Q: What does r²SCAN+rVV10 give for a surface O atom (bonded to H and Si, and to W of the adsorbate; donating an H bond to O; 0.1 Å below the adsorbate-free surface's top heavy atom) beside the adsorbed product of the step O-WCl4* + H2O → O-WCl3(OH)* + HCl (earlier: WCl5 binds at O-H and loses Cl as HCl) on α-cristobalite SiO₂(101) with 4.9 Q³ silanols/nm² (adsorption density 0.61 nm⁻²) (remark: the product may have lower forms)?
A: The bond length O-H is 0.98 Å, the bond length O-Si is 1.68 Å, the bond length O-W (to the adsorbate) is 2.30 Å and the hydrogen-bond length from H to its acceptor (donated to O) is 1.99 Å.

Q: What does r²SCAN+rVV10 give for α-PbO₂-like TiO₂ with 2 Ti → Lu and 1 O vacancy per 16-formula-unit cell (lowest-energy config. found, stress σ = 0, s.g. P1) (remark: not checked against measurements; the α-PbO2-type cell is partly reconstructed; the α-PbO2-type cell's phonons weren't tested)?
A: The mean bond length of Ti is 1.928 Å, the effective coordination number of Ti is 5.3, the mean bond length of Lu is 2.206 Å and the effective coordination number of Lu is 6.1.

Q: What does DFT-r2SCAN give for an O atom (bonded to 4 Zn; to 1 In and 3 Zn without the defect; 2.98 Å from the defect) at an O vacancy holding one H (charge +1; as H on metal; the missing O was bonded to 1 In and 3 Zn; nearest metals In at 1.9 Å, Zn at 2.0 Å, Zn at 2.0 Å, Zn at 2.3 Å and Zn at 3.4 Å) in amorphous In-Zn mixed oxide with a molar In-to-Zn ratio of 1:3 (remark: not checked against measurements; a learned potential made the glass; includes a lasting rearrangement of the glass; without the cell's charged background, about 0.2 eV higher per unit of positive charge; with the core hole its sign may differ)?
A: The initial-state O 1s binding-energy shift (relative to its element's mean in the defect-free film) is -0.49 eV and the initial-state O 1s binding-energy shift (relative to the same atom without the defect) is -0.08 eV.

Q: What does DFT-PBEsol give for atomic Al(ads) on the Al/Rh-terminated (211) plane of CsCl-type RhAl (unreconstructed) (remark: not checked against measurements; this ideal face wouldn't be stable in equilibrium)?
A: The effective formation energy (against the bulk, stoichiometric crystal at 300 °C) is 0.09 eV.

Task: estimate the LC-ωPBE-D3(BJ)/SMD//B3LYP-D4 result for the combined attack of HF(aq) and H₃O⁺(aq) that cleaves the Si–N bond in silicon nitride modeled as the cluster Si(NHSiH₃)₂(NH₂)-NH₂ (3 more waters included explicitly, 1 mol dm⁻³ etchant with its components already associated, proceeds associatively, not by the lowest path found) (remark: this method missed its lab check; ωB97M-V's Si-N barriers are far below those from measured etch rates).
Answer: Gibbs energy barrier at 25 °C (largest rise from the reactants or any minimum reached first) 48.2 kJ/mol

Q: What does ωB97X-D3(BJ) give for gaseous SnMe3(OiPr) (name: isopropoxotrimethyltin)?
A: The Hirshfeld charge on the Sn atom is 0.58 e, the Hirshfeld charge on each methyl ligand is -0.11 e and the Hirshfeld charge on the isopropoxo ligand is -0.26 e.

Q: What does rev-vdW-DF2//r²SCAN+rVV10 give for the reaction RuO4 → RuO3* + O* at a full inhibitor layer of hexafluoroacetylacetone (enol) (bound by Hhfac → C5HO2F6* + ½ H2; 2.5 per nm²), less one molecule per cell, on bare Ru(0001) slab (A = 1.57 nm² per cell) (remark: not checked against measurements; from a constrained structure, not a true saddle; the inhibitors move aside, over an unknown barrier)?
A: The transition-state energy (relative to the separated reactants) is -3.58 eV, the activation barrier (from the adsorbed state) is 0.42 eV and the shift of the transition-state energy by the inhibitor (inhibited less uninhibited surface, each at its best site) is 0.96 eV.

Task: estimate the DFT-r2SCAN result for an O atom (bonded to 1 In and 2 Ga; 3.22 Å from the defect) at an O vacancy (charge 0; the missing O was bonded to 2 In and 1 Ga; nearest metals In at 1.9 Å, In at 1.9 Å, Ga at 3.0 Å, In at 3.1 Å and Ga at 3.5 Å) in amorphous form of InGaZnO₄ (remark: not checked against measurements; a learned potential made the glass; with the core hole its sign may differ).
Answer: initial-state O 1s binding-energy shift (relative to its element's mean in the defect-free film) 0.32 eV and initial-state O 1s binding-energy shift (relative to the same atom without the defect) -0.17 eV

Q: What does rev-vdW-DF2 give for an ordered monolayer of the carboxylic acid C3H6O2 (R-COOH → RCOO* + ½ H2, R = ethyl) on unmodified copper (111) (4.55 molecules per square nanometre, with 1 in the computational cell) (remark: this kind of calculation missed its lab check)?
A: The monolayer thickness (from the uncoated surface's top atom to the molecules', not counting H) is 4.5 Å.

Task: estimate the DFT-r2SCAN result for wurtzite AlN with Li on 12.5% of the cation sites and Si on 25% of the cation sites (stress-free, one quasi-random Al30Si12Li6N48 cell) (remark: the same calculation in r2SCAN+rVV10 missed its lab check).
Answer: optical permittivity perpendicular to c 4.24 and optical permittivity along c 4.42

Task: estimate the r²SCAN+rVV10 result for the reaction PhNMe2 → C8H10N* + H* (by C-H scission, on the surface's metal atoms; PhNMe2 = N,N-dimethylaniline) on bare (100) face of TiN (A = 1.16 nm² per cell).
Answer: Bader charge of the reacting Ti atom at the transition state 1.84 e, Bader charge of the reacting C atom at the transition state -0.24 e and Bader charge of the reacting H atom at the transition state -0.27 e

Task: estimate the r²SCAN+rVV10 result for a free-standing (011) slab of polar orthorhombic (Pca21) HfO₂ with 8 cation layers (polar c axis, 1×2 supercell, 1 F⁻ adsorbed on the positive surface and as many O replaced by F on the negative surface per 74 Å² cell) (remark: not checked against measurements).
Answer: mean cation Bader charge in cation layer 1 (counted from the polarization's positive face) 2.62 e, mean cation Bader charge in cation layer 2 (counted from the polarization's positive face) 2.64 e, mean cation Bader charge in cation layer 3 (counted from the polarization's positive face) 2.65 e, mean cation Bader charge in cation layer 4 (counted from the polarization's positive face) 2.66 e, mean cation Bader charge in cation layer 5 (counted from the polarization's positive face) 2.66 e and mean cation Bader charge in cation layer 6 (counted from the polarization's positive face) 2.66 e